{"formula": "layered hexagonal (held flat) AlN with Sr on 12.5% of the cation sites and Zr on 12.5% of the cation sites", "case": "stress-free, one quasi-random Al36Sr6Zr6N48 cell", "xc": "LDA", "remark": "not checked against measurements", "unit-cell edge length a [angstrom]": 3.496, "cell parameter c [angstrom]": 4.255}
{"formula": "uncovered (010) surface of beta-phase Ga2O3", "case": "etch step SOCl2(g) → Cl (on 2 Ga) + SOCl (on 1 Ga and 1 O) (SOCl2 breaking its S-Cl bond), 1.37 nm² cell", "xc": "r2SCAN+rVV10", "remark": "not checked against measurements; the surface is metastable, as it has a lower form", "ΔE_ads prior to reaction (< 0 when bound) [eV]": -1.36, "product energy relative to the separated reactants [eV]": -3.19}
{"formula": "Co(0001) clean surface", "case": "reaction WF5* → WF4* + F* (further dissociation; following WF6 → WF5* + F*; the grafted W is bonded to five Co of the surface), 0.84 nm² cell", "xc": "r2SCAN+rVV10", "remark": "not checked against measurements", "activation barrier [eV]": 0.08, "Ea,rev [eV]": 0.35}
{"formula": "zinc oxide", "case": "Ni substituting for Zn (Ni(Zn)), charge 0, spin 1, about Cs symmetry, nucleus: Ni with 4 O at 1.96 to 1.99 Å, part of the defect and with the most spin", "xc": "HSE06", "Voronoi atomic spin population ρ [electrons]": 1.790, "s-projected spin magnetization within the atom's PAW sphere [electrons]": 0.006, "PAW-sphere p spin population of the atom [electrons]": 0.017, "d-projected spin magnetization within the atom's PAW sphere [electrons]": 1.712}
{"formula": "rutile tin dioxide", "case": "Rh substituting for Sn (Rh(Sn)), charge +1, spin 1, about D2h symmetry, nucleus: O with 1 Rh at 1.95 Å and 2 Sn at 2.14 Å, 1.95 Å from the atom with the most spin, mean of 2 alike", "xc": "HSE06", "principal component of A(¹⁷O) with the smallest absolute value [MHz]": 0.24, "¹⁷O HFC principal value Aii (second largest in magnitude) [MHz]": 7.70, "¹⁷O principal hyperfine coupling constant (largest in magnitude) [MHz]": -23.2, "core-polarisation term of the isotropic ¹⁷O HFCC [MHz]": 9.57}
{"formula": "gaseous aminotrimethylsilane (SiMe3(NH2))", "case": "N atom (bonded to 2 H and Si), isolated molecule", "xc": "CCSD(T) with a fixed core hole on r2SCAN+rVV10 geometries", "ΔBE(N 1s) vs. gas-phase NH3 (reference N bonded to 3 H) [eV]": -1.37}
{"formula": "reaction Ti(N(CH3)2)2Cl2(g) + 2 Si3H8(g) → TiSi2(s) + 2 CH3NCH2(g) + 2 SiH3Cl(g) + 2 H2(g) + 2 SiH4(g)", "xc": "CCSD(T) with measured sublimation enthalpies and rev-vdW-DF2's formation energy of the solid", "ΔH(298 K) of reaction [eV]": 1.37}
{"formula": "amorphous Si2N2O with 1.7 NH2, 3.4 OH and 3.4 NH per nm²", "case": "O atom (in C2HF3O2; bonded to C, and to Si of the surface) of reacted CF3COOH (inserted into a surface Si-N bond), coverage 0.85 per nm²", "xc": "HSE06 ΔSCF on r2SCAN+rVV10 geometries", "remark": "not checked against measurements; one small patch, and a learned potential made the glass; the surface is metastable, as it has a lower form; other products may be lower", "O 1s BE shift (reference: O attached to C in CF3COOH vapor) [eV]": -1.95}
{"formula": "amorphous mixed oxide of indium, gallium and zinc in the atomic proportions 1:1:2", "case": "O atom (bonded to 4 Zn; 3.39 Å from the defect) at interstitial H (charge +1; as a hydroxyl; nearest metals Zn at 2.3 Å, Zn at 2.4 Å, Ga at 2.8 Å, Zn at 3.1 Å and Ga at 3.2 Å)", "xc": "r2SCAN", "remark": "such values missed their lab check; a learned potential made the glass", "¹⁷O quadrupolar coupling constant C_Q [MHz]": -2.91, "η (EFG)": 0.88}
{"formula": "hexagonal La2O3", "sg": "P-3m1", "case": "vanadium (V, which isn't a vacancy) on La's site, net spin 3 μB at charge -1 and 4 μB at charge -2, in a metastable form at charge -1", "xc": "DD-r2SCAN", "remark": "it has rearranged away from the named sites", "(−/2−) thermodynamic transition level above the valence band edge [eV]": 5.23, "(−/2−) thermodynamic transition level below the conduction band edge [eV]": 0.80}
{"formula": "alpha-quartz SiO2", "sg": "P3221", "case": "N on O's site next to S on O's site, charge 0, spin 1/2, about C1 symmetry, nucleus: O with 2 Si at 1.60 to 1.61 Å, 5.37 Å from the atom with the most spin", "xc": "HSE06", "principal component of A(¹⁷O) with the smallest absolute value [MHz]": -0.92, "¹⁷O HFC principal value Aii (second largest in magnitude) [MHz]": -0.98, "¹⁷O principal hyperfine coupling constant (largest in magnitude) [MHz]": -5.27, "core-polarisation term of the isotropic ¹⁷O HFCC [MHz]": 1.09}
{"formula": "theta-alumina", "case": "Hf–Si defect pair (Hf(Al)–Si(Al)), charge -1, spin 1/2, on the Al site with 4 O at a mean 1.77 Å and the Al site with 6 O at a mean 1.93 Å, about Cs symmetry, nucleus: Al with 6 O at 1.82 to 2.03 Å, 4.59 Å from the atom with the most spin", "xc": "HSE06", "²⁷Al nuclear quadrupole coupling constant (NQCC) [MHz]": -5.74, "quadrupole asymmetry parameter": 0.79, "Voronoi atomic spin population ρ [electrons]": 0.009, "s-projected spin magnetization within the atom's PAW sphere [electrons]": 0.004, "PAW-sphere p spin population of the atom [electrons]": 0.004, "d-projected spin magnetization within the atom's PAW sphere [electrons]": 0.001}
{"formula": "amorphous mixed oxide of indium, gallium and zinc in the atomic proportions 2:1:3", "case": "14 O atoms (those within 4 Å of the defect) at an O vacancy holding one H (charge -1; as H on metal; the missing O was bonded to 2 In and 2 Zn; nearest metals In at 1.4 Å, In at 2.3 Å, Zn at 2.4 Å, Zn at 3.1 Å and Zn at 3.1 Å)", "xc": "r2SCAN", "remark": "not checked against measurements; a learned potential made the glass; it may ionize in a larger cell; metals trap two of the electrons, and in HSE06 such forms are almost never as stable as charge +1; without the cell's charged background, about 0.2 eV higher per unit of positive charge", "average initial-state O 1s core-level binding energy shift relative to the same atoms in the defect-free structure [eV]": -0.15}
{"formula": "baddeleyite-type hafnium oxide", "case": "Zr–vacancy defect pair (Zr(Hf)–V(O)), charge +1, spin 1/2, on the O site with 3 Hf at a mean 2.08 Å, about C1 symmetry, nucleus: Hf with 6 O at 2.03 to 2.16 Å, 4.1 Å from the atom with the most spin", "xc": "DD-PBE0 on HSE06 geometries", "remark": "the isotropic part lacks core polarization", "¹⁷⁷Hf Fermi contact hyperfine interaction [MHz]": 92.7, "¹⁷⁷Hf anisotropic hyperfine parameter b (A∥ = a + 2b) [MHz]": 8.24}
{"formula": "amorphous In-Ga oxide (In:Ga = 1:2)", "case": "O atom (neighbours Ga at 2.02 Å (which has 5 O), In at 2.07 Å (5 O), In at 2.11 Å (5 O), Ga at 2.20 Å (5 O); 2.73 Å from the defect) at an O vacancy (charge 0; the missing O was bonded to 2 In and 2 Ga; nearest metals Ga at 1.5 Å, In at 1.9 Å, In at 2.3 Å, Ga at 2.5 Å and Ga at 3.4 Å), 1 eV broadening, energy scale calibrated to ZnO's measured peak", "xc": "r2SCAN with half a core hole", "remark": "such values missed their lab check; a learned potential made the glass", "photon energy at which the O K-edge absorption cross section first reaches 0.25 Mb [eV]": 531.34, "E_centroid (O K-edge XAS, 528–548 eV) [eV]": 539.12, "position of the 1st of 3 absorption peaks at the O K edge [eV]": 532.8, "energy of the 2nd of 3 maxima in the oxygen K-edge X-ray absorption spectrum [eV]": 534.8, "energy of the 3rd of 3 peaks in the O K-edge XAS spectrum [eV]": 540.9}
{"formula": "solid Fe(C9H11O)(C5H5) (C9H11O has SMILES CCCC([O-])=C1C=CC=C1)", "case": "molecular crystal, space group P212121, 4 formula units per primitive cell", "xc": "rev-vdW-DF2", "remark": "this method missed its lab check on differences between like compounds; melting and decomposition are ignored; this method overstates metal-organics' vapor pressures, on average over tenfold; this functional's sublimation energies depend on the pseudopotentials", "decadic logarithm of the saturation pressure p_sat in Pa at 25 °C": -2.5, "decadic logarithm of the saturation pressure p_sat in Pa at 75 °C": 0.2, "decadic logarithm of the saturation pressure p_sat in Pa at 125 °C": 2.3, "decadic logarithm of the saturation pressure p_sat in Pa at 175 °C": 3.9, "equilibrium sublimation temperature at p = 1 Torr [K]": 394}
{"formula": "HZO", "sg": "#7", "case": "Sc substituting for Hf (Sc(Hf)), net spin 1 μB at charge 0 and 0 μB at charge -1", "xc": "HISS", "remark": "the same atoms are lower as another defect", "offset ΔQ of the potential energy curve minima for charge states 0 and -1 [amu^½ Å]": 2.90, "ΔR_max between charge states 0 and -1 [angstrom]": 0.17}
{"formula": "the gas-phase dissociative ionization e⁻ + Co(vtms)(CO)(NO) → Co(vtms)(CO)⁺ + NO + 2 e⁻", "case": "vtms: vinyltrimethylsilane", "xc": "ωB97M-V//ωB97X-D3(BJ)", "remark": "not checked against measurements; spin-contaminated", "thermodynamic threshold (T = 0 K) [eV]": 7.57}
{"formula": "wurtzite AlN", "sg": "P63mc", "case": "Ru on Al's site, charge -1, spin 1, about C3v symmetry, nucleus: Al with 4 N at 1.88 to 1.90 Å, 5.41 Å from the atom with the most spin, mean of 3 alike", "xc": "r2SCAN on HSE06 geometries", "remark": "the ground state is unsure", "²⁷Al nuclear quadrupole coupling constant (NQCC) [MHz]": 2.07, "Voronoi atomic spin population ρ [electrons]": 0.001}
{"formula": "amorphous In-Zn-O with In:Zn = 1:2", "case": "Zn atom (neighbours O at 1.93, 1.96 and 2.00 Å; nearest metal Zn at 2.86 Å; 1.95 Å from the defect) at an O vacancy with one H 3.9 Å away (charge 0; as H on metal; the missing O was bonded to 1 In and 3 Zn; the metals nearest to the vacant site are In at 1.9 Å, Zn at 1.9 Å, In at 2.4 Å, In at 2.6 Å and Zn at 3.2 Å)", "xc": "r2SCAN", "remark": "not checked against measurements; a learned potential made the glass; it may ionize in a larger cell; the isotropic part lacks core polarization; this form is never the stable one in HSE06", "⁶⁷Zn isotropic hyperfine parameter A_iso [MHz]": 212, "⁶⁷Zn hyperfine principal value (smallest in magnitude) [MHz]": 204, "⁶⁷Zn hyperfine tensor eigenvalue of second-largest magnitude [MHz]": 206, "largest-magnitude principal value of the ⁶⁷Zn hyperfine tensor [MHz]": 227}
{"formula": "zirconium", "sg": "#194", "case": "vacancy-mediated Hf diffusion, on Zr's site, paired with a vacancy of Zr", "xc": "PBEsol on r2SCAN geometries", "remark": "the same calculation in r2SCAN missed its lab check on differences between solutes", "diffusion activation energy at the equilibrium vacancy concentration [eV]": 2.90, "activation energy of diffusion at a fixed vacancy concentration [eV]": 0.72}
{"formula": "Rh atom inserted into amorphous As2Se3", "case": "charge 0, mean over cells' lowest sites", "xc": "HSE06 on r2SCAN geometries", "remark": "not checked against measurements; a learned potential made the glass; the guest binds to a flaw of the glass in some cells", "incorporation energy relative to an isolated Rh atom [eV]": -5.01}
{"formula": "amorphous In-Ga-O with In:Ga = 3:1", "case": "O atom (neighbours Ga at 1.84 Å (which has 5 O), Ga at 2.01 Å (6 O), In at 2.14 Å (5 O), In at 2.33 Å (5 O); 2.84 Å from the defect) at an O vacancy holding one H (charge +1; as H on metal; the missing O was bonded to 4 In; nearest metals In at 2.2 Å, In at 2.4 Å, In at 2.6 Å, In at 2.7 Å and Ga at 2.9 Å)", "xc": "HSE06 on r2SCAN geometries", "remark": "such values missed their lab check; a learned potential made the glass", "¹⁷O quadrupolar coupling constant C_Q [MHz]": 2.74, "η (EFG)": 0.32}
{"formula": "4H-silicon carbide", "sg": "#186", "case": "N–vacancy defect pair (N(C)–V(C)), on the hexagonal site of C and the quasi-cubic site of C, net spin 1 μB at charge +2 and 0 μB at charge +1", "xc": "DD-r2SCAN", "remark": "the pair isn't bound at some charges", "(2+/+) thermodynamic transition level above the valence band edge [eV]": 1.51, "(2+/+) thermodynamic transition level below the conduction band edge [eV]": 1.99}
{"formula": "carbon", "sg": "#227", "case": "substitutional Ru atom (Ru(C)), charge +1, spin 1/2, about D2d symmetry, nucleus: C with 4 C at 1.54 to 1.56 Å, 2.96 Å from the atom with the most spin, mean of 8 alike", "xc": "PBEsol on HSE06 geometries", "remark": "another electronic state than HSE06's; not a gapped ground state in this method", "¹³C isotropic hyperfine parameter a_iso [MHz]": -0.66, "¹³C anisotropic hyperfine parameter b (A∥ = a + 2b) [MHz]": 0.24, "Voronoi atomic spin population ρ [electrons]": 0.002}
{"formula": "zinc blende boron arsenide", "case": "Co hopping between interstitial positions, path: the lowest for long-range travel, charge +1", "xc": "r2SCAN", "remark": "not checked against measurements", "lowest eigenvalue of the saddle-point elastic dipole tensor relative to the orientation-averaged ground state (positive for lattice expansion) [eV]": -1.7, "ΔP2 (ΔP1 ≤ ΔP2 ≤ ΔP3), principal values of the saddle-point elastic dipole minus the orientation-averaged ground-state dipole, positive = expansive [eV]": 3.9, "max. principal value of the migration dipole tensor, transition state minus orientational average of the ground state (> 0 for expansion) [eV]": 8.0}
{"formula": "Si(100)-(2×1) with coadsorbed OH and H (one pair per dimer, all OH along one edge of the dimer row)", "case": "band of the Mo-O stretch of O bonded to Mo (one mode per cell) at the reacting site after the step O-H* + O-MoO2Cl* → (O)2MoO2* + HCl (earlier: MoO2Cl2 binds at O-H and loses Cl as HCl), 1.2 nm² cell", "xc": "PBEsol", "remark": "not checked against measurements; the product may have lower forms", "infrared intensity per cell for polarization perpendicular to the surface [km/mol]": 90}
{"formula": "H interstitial near the HfO2–Ge(001) interface", "case": "5.3 Å into the Ge from interface 2, the lower (001) face of Ge against HfO2, bonded to 2 Ge at charge +1, bonded to 1 Ge at charge -1", "xc": "HISS", "remark": "one site in one model; its depth differs with its charge; the same calculation in HSE06 missed its lab check", "Hubbard U of the defect level, U_eff, with q = 0 as the middle charge state [eV]": -0.34}
{"formula": "zircon-type hafnium silicate", "case": "La–P defect pair (La(Hf)–P(Si)), in its lowest form at each charge", "xc": "DD-r2SCAN", "remark": "not checked against measurements", "relaxation volume of the defect with charge -2, electron chemical potential at the VBM [Å^3]": 22.7, "relaxation volume in charge state -2 with the Fermi level at the conduction band minimum [Å^3]": 15.0, "rate of change of the formation energy with equibiaxial tensile strain in (001), charge -2, Fermi level at the top of the valence band [meV/%]": -392, "strain sensitivity of the defect formation energy under [100] uniaxial tensile stress, signed minimum over orientations (q = -2, Fermi level at VBM) [meV/%]": -187, "upper limit over orientations of the formation energy vs. tensile strain slope, uniaxial stress along [100], charge -2, Fermi energy at the valence band edge [meV/%]": -184}
{"formula": "gas-phase ligand-transfer reaction between CrO2Cl2 and SiH3N(CH3)2 that yields CrO2(N(CH3)2)Cl and SiH3Cl", "xc": "transition-state theory with Eckart tunneling on PBE0-D3(BJ)//ωB97X-D3(BJ)", "remark": "not checked against measurements", "log10 k at 100 °C (high-pressure limit, k in cm³ molecule⁻¹ s⁻¹)": -20.4, "log10 k at 200 °C (high-pressure limit, k in cm³ molecule⁻¹ s⁻¹)": -19.6, "log10 k at 300 °C (high-pressure limit, k in cm³ molecule⁻¹ s⁻¹)": -18.9, "log10 k at 400 °C (high-pressure limit, k in cm³ molecule⁻¹ s⁻¹)": -18.5}
{"formula": "Ga vacancy near the pseudomorphic Al0.5Ga0.5N/GaN(0001) interface", "case": "1.6 Å into the GaN from interface 2, the N face, (000-1), of GaN against Al0.5Ga0.5N, at a site bonded to 4 N, Fermi level at the VBM of GaN, against α-Ga", "xc": "r2SCAN", "remark": "one site in one model; not checked against measurements", "defect formation energy in charge state 0 [eV]": 7.50, "defect formation energy in charge state -1 [eV]": 8.40, "defect formation energy in charge state -2 [eV]": 9.69, "defect formation energy in charge state -3 [eV]": 11.44}
{"formula": "the reaction Al(N(CH3)2)3* → Al(N(CH3)2)2* + N(CH3)2* on Al/Ni-terminated NiAl(110) precovered with 2.4 dmap per nm²", "case": "1.64 nm² cell, dmap: 1-dimethylamino-2-propoxide", "xc": "harmonic transition-state theory on r2SCAN+rVV10//rev-vdW-DF2", "remark": "the same calculation in rev-vdW-DF2 missed its lab check on clean surfaces' barriers; the layer has a lower arrangement that the search missed; the surface itself rearranges; the layer rearranges into a higher form than its reference, and a lower one may exist; any barrier to entering the layer is left out; may be too fast, as any rise to the separated fragments isn't counted", "log10(sr) at 300 °C, with sr the reactive sticking coefficient without blocking by the layer": -9.1}